DFT results

Task: estimate the ωB97X-D3(BJ) result for gaseous AlFCl2⁺ (doublet, cation of: dichlorofluoroaluminium).
Answer: zero-point energy 0.149 eV

Task: estimate the ωB97X-D3(BJ) result for gaseous GeMe3(SiH3)⁺ (doublet, cation of: trimethyl(silyl)germane).
Answer: zero-point energy 3.646 eV

Q: What does ωB97X-D3(BJ) give for gaseous AsH2Et⁺ (doublet, cation of: ethylarsine)?
A: The zero-point energy is 2.223 eV.

Task: estimate the ωB97X-D3(BJ) result for gaseous TaCl2Br⁺ (doublet, cation of: bromodichlorotantalum).
Answer: zero-point energy 0.093 eV

Q: What does ωB97X-D3(BJ) give for gaseous GaH2(AsH3)⁻ (singlet, anion of: (arsine)dihydridogallium)?
A: The zero-point energy is 0.908 eV, the lowest harmonic wavenumber is 22 cm-1 and the highest harmonic wavenumber is 2245 cm-1.

Task: estimate the ωB97X-D3(BJ) result for gaseous BCl3(PH3)⁻ (doublet, anion of: trichloro(phosphine)boron).
Answer: zero-point energy 0.868 eV, lowest harmonic wavenumber 129 cm-1 and highest harmonic wavenumber 2440 cm-1

Task: estimate the ωB97X-D3(BJ) result for gaseous TiS (name: titanium monosulfide).
Answer: zero-point energy 0.038 eV and harmonic wavenumber 607 cm-1

Task: estimate the ωB97X-D3(BJ) result for gaseous Ni(CO)2(py)⁺ (doublet, cation of: dicarbonyl(pyridine)nickel).
Answer: zero-point energy 2.913 eV

Q: What does ωB97X-D3(BJ) give for gaseous SiOF2⁺ (doublet, cation of: difluorooxosilicon)?
A: The zero-point energy is 0.251 eV.

Task: estimate the ωB97X-D3(BJ) result for gaseous HfCl3(NHtBu) (name: (tert-butylamido)trichlorohafnium).
Answer: zero-point energy 3.866 eV

Task: estimate the ωB97X-D3(BJ) result for gaseous B(SiH3) (name: (silyl)boron) (remark: a structure keeps a stray imaginary mode).
Answer: zero-point energy 0.643 eV and highest harmonic wavenumber 2240 cm-1

Q: What does ωB97X-D3(BJ) give for gaseous MoCp2Cl⁺ (singlet, cation of: chlorobis(cyclopentadienyl)molybdenum) (remark: a ground state's spin is unsure)?
A: The zero-point energy is 4.745 eV.

Task: estimate the ωB97X-D3(BJ) result for gaseous SnCl3(NiPr2)⁺ (doublet, cation of: trichloro(diisopropylamido)tin) (remark: the ion is at best metastable).
Answer: zero-point energy 5.437 eV

Q: What does ωB97X-D3(BJ) give for gaseous ZrI4⁻ (doublet, anion of: zirconium tetraiodide)?
A: The zero-point energy is 0.065 eV, the lowest harmonic wavenumber is 23 cm-1 and the highest harmonic wavenumber is 246 cm-1.

Q: What does ωB97X-D3(BJ) give for gaseous SiH2Me2⁺ (doublet, cation of: dimethylsilane)?
A: The zero-point energy is 2.363 eV.

Task: estimate the ωB97X-D3(BJ) result for gaseous InH(NMe2) (name: (dimethylamido)hydridoindium).
Answer: zero-point energy 2.360 eV

Q: What does ωB97X-D3(BJ) give for gaseous Si(NMe2)⁻ (triplet, anion of: (dimethylamido)silicon) (remark: a ground state's spin is unsure)?
A: The zero-point energy is 2.202 eV.

Q: What does ωB97X-D3(BJ) give for gaseous MnBr2⁺ (quintet, cation of: manganese dibromide)?
A: The zero-point energy is 0.039 eV.

Q: What does ωB97X-D3(BJ) give for gaseous BiF2 (name: bismuth difluoride)?
A: The zero-point energy is 0.083 eV.

Q: What does ωB97X-D3(BJ) give for gaseous MoBr(CO)2 (name: bromodicarbonylmolybdenum) (remark: a ground state's spin is unsure)?
A: The zero-point energy is 0.450 eV, the lowest harmonic wavenumber is 36 cm-1 and the highest harmonic wavenumber is 2128 cm-1.

Q: What does ωB97X-D3(BJ) give for gaseous Al(OMe)⁺ (doublet, cation of: methoxoaluminium)?
A: The zero-point energy is 1.154 eV, the lowest harmonic wavenumber is 119 cm-1 and the highest harmonic wavenumber is 3196 cm-1.

Task: estimate the ωB97X-D3(BJ) result for gaseous HiPr-fmd (name: N,N'-diisopropylformamidine).
Answer: zero-point energy 6.222 eV

Q: What does ωB97X-D3(BJ) give for gaseous NbCl4(NHMe)⁻ (doublet, anion of: tetrachloro(methylamido)niobium)?
A: The zero-point energy is 1.614 eV.

Task: estimate the ωB97X-D3(BJ) result for gaseous InMe(nPr)⁻ (singlet, anion of: methyl(propyl)indium).
Answer: zero-point energy 3.414 eV

Task: estimate the ωB97X-D3(BJ) result for gaseous GeI2⁻ (doublet, anion of: diiodogermylene).
Answer: zero-point energy 0.029 eV

Task: estimate the ωB97X-D3(BJ) result for gaseous In(OSiH3)⁺ (doublet, cation of: (siloxo)indium).
Answer: zero-point energy 0.770 eV, lowest harmonic wavenumber 54 cm-1 and highest harmonic wavenumber 2297 cm-1

Task: estimate the ωB97X-D3(BJ) result for gaseous Nb(OEt)2 (name: diethoxoniobium).
Answer: zero-point energy 3.835 eV

Task: estimate the ωB97X-D3(BJ) result for gaseous GaPhCl2⁺ (doublet, cation of: dichloro(phenyl)gallium).
Answer: zero-point energy 2.468 eV

Task: estimate the ωB97X-D3(BJ) result for gaseous Ru(Me-amd)2 (name: bis(N,N'-dimethylacetamidinato)ruthenium).
Answer: zero-point energy 7.181 eV

Q: What does ωB97X-D3(BJ) give for gaseous C3F6⁻ (doublet, anion of: hexafluoropropene)?
A: The zero-point energy is 0.838 eV.

Task: estimate the ωB97X-D3(BJ) result for gaseous ZnEt(vinyl)⁻ (doublet, anion of: ethyl(vinyl)zinc) (remark: the ion is at best metastable).
Answer: zero-point energy 2.821 eV

Q: What does ωB97X-D3(BJ) give for gaseous TaH5 (name: tantalum pentahydride)?
A: The zero-point energy is 0.873 eV, the lowest harmonic wavenumber is 273 cm-1 and the highest harmonic wavenumber is 1986 cm-1.